First-principles data

Compound & Case & Method & Remark & Result \\
\hline
cyclo-CH(CH3)CH2CH2CH2CH2 adsorbed on the Hf/N-terminated HfN(100) surface & - & rev-vdW-DF2 & the program warned about an electronic state & shortest H-Hf distance (adsorbate H, surface Hf) 2.32 Å; d_max(C-C) within the adsorbate 1.55 Å \\
an extra Cu atom in amorphous SiO2 & charge +1, Fermi level at mid-gap, mean over cells' lowest sites & r2SCAN meta-GGA & not checked against measurements; a learned potential made the glass & formation energy with μ_Cu = E(bulk Cu) 2.04 eV; insertion energy relative to an isolated Cu atom -1.86 eV \\
isolated system of one neutral sodium atom and one neutral zirconium atom & lowest electronic state found & scalar-relativistic r²SCAN & - & highest occupied molecular orbital energy at a separation of 1.8 Å -3.55 eV; highest occupied molecular orbital energy at a separation of 2 Å -3.50 eV; highest occupied molecular orbital energy at a separation of 2.2 Å -3.38 eV; highest occupied molecular orbital energy at a separation of 2.4 Å -3.23 eV; highest occupied molecular orbital energy at a separation of 2.6 Å -3.10 eV; highest occupied molecular orbital energy at a separation of 2.8 Å -2.99 eV \\
the gas-phase reaction SiCl3OH → SiCl2O + HCl & - & r²SCAN+rVV10//PBE0-D3(BJ) & not checked against measurements & molar reaction enthalpy at 298 K 282.9 kJ/mol \\
O vacancy with added S near the amorphous SiO2/amorphous InGaZnO4 interface (model 2) & 1.2 Å into the amorphous InGaZnO4 from interface 1 & TASK & one site in one model; a metastable level in HSE06; its depth differs with its charge; the same calculation in HSE06 missed its lab check & thermodynamic transition level ε(+2/+1) relative to the valence band maximum of amorphous InGaZnO4 1.28 eV \\
the gas-phase reaction Co(SiCl3)(CO)4 → Co(SiCl3)(CO)3 + CO & - & a collision-limit estimate on CCSD(T)//PBE0-D3(BJ) & not checked against measurements; a ground state's spin is unsure; a large T1 diagnostic & upper-limit estimate of log10(k∞ / s⁻¹) at T = 200 °C 2.3; upper-limit estimate of log10(k∞ / s⁻¹) at T = 300 °C 5.1; upper-limit estimate of log10(k∞ / s⁻¹) at T = 400 °C 7.1 \\
isolated system of one neutral cesium atom and one neutral gold atom & lowest electronic state found & scalar-relativistic r²SCAN & - & highest occupied molecular orbital energy at a separation of 1.5 Å -3.24 eV; highest occupied molecular orbital energy at a separation of 1.6 Å -3.27 eV; highest occupied molecular orbital energy at a separation of 1.8 Å -3.41 eV; highest occupied molecular orbital energy at a separation of 2 Å -3.64 eV; highest occupied molecular orbital energy at a separation of 2.2 Å -3.90 eV; highest occupied molecular orbital energy at a separation of 2.4 Å -4.10 eV \\
a-HfO2 with a surface OH coverage of 6.7 per nm² & tetrakis(dimethylamido)hafnium adsorbed on a full inhibitor layer of chlorotrimethylsilane (bound by SiMe3Cl + H* → SiC3H9* + HCl; 2.5 per nm²), 1.19 nm² cell & ωB97M-V//r²SCAN+rVV10 & not checked against measurements; one patch of a glass that a learned potential made & adsorption energy for molecular (undissociated) adsorption, negative if favorable -1.07 eV \\